We ran r²SCAN on KLa5V2O13 (space group C2/m) and found that its V 3d PDOS per atom integrated over occupied states is 3.0, its centroid of the occupied V 3d PDOS (E_VBM = 0) is -3.66 eV, its O 2p PDOS per atom integrated over occupied states is 4.8 and its centroid of the occupied O 2p PDOS (E_VBM = 0) is -1.98 eV.

We ran r²SCAN+rVV10 on KPaSe2S (space group P4/mmm) and found that its E_f is -1.61 eV/atom.

We ran r²SCAN on Y5RhSe4 (space group I4/mmm) and found that its NN Y–Rh separation is 2.65 Å and its NN Y–Se separation is 2.89 Å.

When C13H12Cl2FeN3O3 (space group P-1) is calculated with r²SCAN+rVV10, the electron effective mass m_e* at 2° from a is 15 mₑ.

We ran r²SCAN on CeNiAl (space group P-62m) and found that its average interband contribution to Im(ε) in the 800–2500 nm range is 44.

When Ba3ZnRuIrO9 (space group P-3m1) is calculated with r²SCAN, the ∂E_g/∂p is -6.0 meV/GPa, the calculated volumetric deformation potential of the energy gap is 0.71 eV, the calculated dE_g^dir/d ln V is 0.71 eV, the fractional change in magnetic moment per fractional change in volume is 0.41 and the hydrostatic bulk modulus is 119 GPa.

We ran r²SCAN on Sc10Sn3Te3 (space group P-62m) and found that its density of states at the Fermi energy is 0.52 per eV per atom.

When BaIn2GaGe (space group Imm2) is calculated with r²SCAN, the ⟨V_Bader⟩(Ba) is 28.6 Å3, the ⟨V_Bader⟩(In) is 27.2 Å3, the ⟨V_Bader⟩(Ga) is 24.0 Å3 and the ⟨V_Bader⟩(Ge) is 27.3 Å3.

We ran r²SCAN on Sc2TiPt2In3 (space group Amm2) and found that its real relative permittivity (n² − k²) at 633 nm is -3.1 and its imaginary part of the dielectric constant at a wavelength of 633 nm is 26.

We ran r²SCAN on Ag5BiO4 (space group P2_1/c) and found that its elastic stiffness constant C11 is 82.1 GPa, its elastic stiffness constant C12 is 64.0 GPa, its elastic stiffness constant C13 is 48.9 GPa, its elastic stiffness constant C22 is 109 GPa, its elastic stiffness constant C23 is 64.3 GPa and its elastic stiffness constant C33 is 58.4 GPa.

We ran r²SCAN+rVV10 on C13H10O4 (space group P-1) and found that its C 2p PDOS per atom integrated over occupied states is 2.7, its centroid of the occupied C 2p PDOS (E_VBM = 0) is -5.10 eV, its H 1s PDOS per atom integrated over occupied states is 0.6, its centroid of the occupied H 1s PDOS (E_VBM = 0) is -5.67 eV, its O 2p PDOS per atom integrated over occupied states is 4.5 and its centroid of the occupied O 2p PDOS (E_VBM = 0) is -4.26 eV.

When CdSbAt (space group P21/m) is calculated with r²SCAN+rVV10, the average partial charge on cadmium by Bader partitioning is 0.50 e, the average partial charge on antimony by Bader partitioning is -0.13 e and the average partial charge on astatine by Bader partitioning is -0.37 e.

When Sr3NAt3 (space group C2/m) is calculated with r²SCAN+rVV10, the ⟨V_Bader⟩(Sr) is 21.9 Å3, the ⟨V_Bader⟩(N) is 24.4 Å3 and the ⟨V_Bader⟩(At) is 57.6 Å3.

When BiMn2O2(PO4) (space group Pnma) is calculated with r²SCAN+U shifted to the HSE06 gap, the photon energy hν at the 1 per micron onset of direct absorption is 4.44 eV, the calculated onset–gap separation (E_onset − E_gap) is 1.10 eV, the photon energy hν at the 10 per micron onset of direct absorption is 5.16 eV, the direct optical absorption coefficient α at λ = 589 nm is 0.00 per μm and the theoretical maximum power conversion efficiency of a 0.5 μm thick solar cell from direct absorption is 0.4 %.

We ran r²SCAN on ZrFe4Ge6 (space group I-42m) and found that its density of states at the Fermi energy is 0.060 per eV per atom.

When C10H28Cl4P4Si (space group P-1) is calculated with r²SCAN + SOC, the valence-band spin splitting is 0.00 meV, the linear spin-splitting coefficient for holes is 0.00 eV Å, the conduction-electron spin splitting is 0.00 meV and the conduction band spin splitting parameter α_c is 0.00 eV Å.

When ScIrGa2 (space group P2_1/m) is calculated with r²SCAN, the 450 nm reflectance is 47 %, the 550 nm reflectance is 50 %, the 633 nm reflectance is 59 % and the 650 nm reflectance is 59 %.

When Ba2SmCu3O6 (space group P4/mmm) is calculated with r²SCAN+U (remark: 4f levels left out), the hull distance is 0.0 meV atom⁻¹, the density is 6.60 g/cm³ and the total magnetic moment without the 4f contribution is 0.00 μB per formula unit.

We ran r²SCAN on LiTlPdO4 (space group Imma) and found that its CBM effective mass is 0.73 mₑ.

When C28H32CdN2O4P2S4 (space group P-1) is calculated with r²SCAN+rVV10, the elastic stiffness constant C24 is -2.7 GPa, the elastic stiffness constant C25 is 0.5 GPa, the elastic stiffness constant C26 is -0.7 GPa, the elastic stiffness constant C34 is -4.5 GPa, the elastic stiffness constant C35 is 11.0 GPa and the elastic stiffness constant C36 is -1.9 GPa.

When La10GaSi5 (space group C2) is calculated with r²SCAN, the fractional change in magnetic moment per fractional change in volume is 3.44 and the hydrostatic bulk modulus is 48.1 GPa.

When Sr2La6Cu7FeO20 (space group Pm) is calculated with r²SCAN+U, the elastic stiffness constant C11 is 192 GPa, the elastic stiffness constant C12 is 102 GPa, the elastic stiffness constant C13 is 128 GPa, the elastic stiffness constant C22 is 291 GPa, the elastic stiffness constant C23 is 102 GPa and the elastic stiffness constant C33 is 193 GPa.

When Mn(HSO4)2·H2O (space group P2_1/c) is calculated with r²SCAN+U+rVV10, the maximum local spin magnetic moment μ_spin within a sphere is 4.28 μB and the stabilization energy of the best altermagnetic state over the best competing magnetic state is -0.2 meV per magnetic atom.

When Ti8ON3 (space group C2/m) is calculated with r²SCAN, the unscreened free-electron (Drude) plasma energy is 3.25 eV, the minimum unscreened ħω_p over polarizations is 2.87 eV, the solar absorptance at zero transmittance is 48 %, the visible transmittance T_vis at a film thickness of 10 nm is 25 % and the average interband contribution to Im(ε) in the 800–2500 nm range is 24.